Calculated properties

Task: estimate the MEAM (force field) result for PdNi4 (R-3m) (remark: without LO-TO splitting).
Answer: highest zone-center phonon 293 cm-1

Task: estimate the DFT-PBE result for a Cl substitutional on S (Cl_S) (site 3 of 5) in TaMo3S5Se3 (Pm) (10% Cl) (remark: doubtful).
Answer: density of states within about 0.4 eV of the Fermi level 0.148 states/eV per atom

Task: estimate the DFT (LDA) result for a Cl substitutional on Se (Cl_Se) in Zn2TeSe (P-4m2) (1 in 8).
Answer: calculated widest gap near the Fermi level 0.810 eV and calculated gap between filled and empty levels 0.000 eV
In experiments on undoped ZnSe0.5Te0.5 (alloy, F-43m), the band gap is 2.12 eV.

Task: estimate the MACE-MPA-0 (machine-learned potential) result for diamond-cubic Ge (001) (7.1 Å film, hydrogen-capped).
Answer: surface energy relative to the bulk and H2 molecules 0.553 J/m²

Q: What does DFT (LDA) give for TiMoN2 (P-6)?
A: The density of states within about 0.4 eV of the Fermi level is 0.310 states/eV per atom.

Q: What does DFT-PBE give for CaMg2Bi2 (0001) (P-3m1) (15.2 Å film)?
A: The ionization potential is 3.80 eV.

Task: estimate the DFT-r2SCAN result for Ga4Al2SbP2N3 (Pm).
Answer: density of states within about 0.4 eV of the Fermi level 0.140 states/eV per atom

Q: What does PW91 give for CdZnTe2 (11-20) (R3m) (4.5 Å film)?
A: The ionization potential is 5.50 eV.

Q: What does DFT-PBE give for MnAs (100) (Pnma) (10.8 Å film)?
A: The density of states within about 0.2 eV of the Fermi level is 0.528 states/eV per atom, the spin polarisation near the Fermi level is -28.97 % and the largest spin moment on one atom is 3.178 μB.

Q: What does DFT-PBE give for hexagonal MoP (11-20) (4.8 Å film) (remark: doubtful: it includes the strain energy of another functional's geometry)?
A: The surface energy is 2.25 J/m2.

Q: What does DFT-PBE give for Mo2Au (P-3m1)?
A: The density is 13.02 g/cm³, the mean distance to the nearest neighbour is 2.741 Å, the lattice constant a is 4.549 Å, the lattice constant c is 5.534 Å, the mean distance from Mo to its 8 nearest neighbours is 2.774 Å and the mean distance from Au to its 8 nearest neighbours is 2.799 Å.

Task: estimate the DFT-PBEsol result for NiPd (R-3m).
Answer: density of states within about 0.4 eV of the Fermi level 1.468 states/eV per atom, spin polarisation near the Fermi level -60.30 % and largest spin moment on one atom 0.818 μB

Task: estimate the DFT-PBE result for a neutral Zr-on-Al antisite in Zr4Al2CN (P-3m1) (32-atom cell, from the pure elements) (remark: doubtful: it includes the strain energy of another functional's geometry).
Answer: formation energy 1.24 eV

Q: What does DFT-PBEsol give for a neutral Se vacancy defect (Vac_Se) in a sheet of GaSe (36-atom cell)?
A: The ionization potential is 5.55 eV.

Task: estimate the DFT-r2SCAN result for thortveitite-type Mg2As2O7 (110) (10.3 Å film) (remark: doubtful: it includes the strain energy of another functional's geometry).
Answer: surface energy 0.63 J/m2

Q: What does DFT-PBE give for Ca2SnO4 (010) (Pbam) (9.7 Å film)?
A: The calculated smallest direct gap is 2.794 eV.
In the lab, bulk Ca2SnO4 (Pbam) shows a band gap of 5.05 eV.

Task: estimate the rev-vdW-DF2 result for a 2D sheet of CdI2-type GeI2 (P-3m1) (4 layers).
Answer: cleavage energy 0.22 J/m2

Task: estimate the DFT (LDA) result for a 2D sheet of W2MoS5Se (Cm) (2 layers) (remark: doubtful).
Answer: electron affinity 4.46 eV

Q: What does DFT-PBEsol give for OsGa3 (001) (P42/mnm) (10.1 Å film)?
A: The calculated band gap is 0.00 eV.

Task: estimate the DFT-PBE result for a neutral Cd vacancy defect (Vac_Cd) (next to 4 Au, 4 Cd and 4 Ni) in Ni3Au2Cd3 (Pmmm) (32-atom cell).
Answer: mean outward shift of the defect site's first shell of neighbours -0.065 Å and largest shift of a host atom 0.213 Å

Task: estimate the r²SCAN+rVV10 result for Pt2GeSi (001) (P21/c) (3.7 Å film) (remark: doubtful: it includes the strain energy of another functional's geometry).
Answer: surface energy 1.20 J/m2

Q: What does DFT-PBEsol give for SnSiC2 (11-20) (R3m) (8.3 Å film)?
A: The mean distance to the nearest neighbour is 1.915 Å, the distance between the film's outermost nuclei is 7.136 Å and the shortest distance between two atoms is 1.807 Å.

Task: estimate the DFT-PBEsol result for Ti2SiGe (010) (P-6m2) (3.5 Å film).
Answer: surface energy 1.60 J/m2

Task: estimate the PBE0 result for the (100) surface of Sc2S2Se (I-4m2) (7.5 Å film).
Answer: electron affinity 4.51 eV